First-principles data

Formula	Space group	Theory	Remark	Formation energy [eV per atom]
SrPtMg2Si	I4mm	r²SCAN+rVV10	doubtful: it includes the strain energy of another functional's geometry	-0.6
Ti2GaN	R3m	MS2	doubtful: it includes the strain energy of another functional's geometry	-1.2
Mg3Cu3Ge	R-3m, No. 166	AM05	-	0.1
InAu2ZnAl	P3m1	GGA-PBEsol	-	-0.2
YTiInGa	F-43m, No. 216	r²SCAN	not the ground state	-0.4
K2AgIrH6	P-3m1	GGA-PBEsol	-	-0.3
MoAl5	R-3c, No. 167	LDA	-	-0.2
NaRbBi2Se4	C2, No. 5	SevenNet-0 (machine-learned potential)	-	-0.7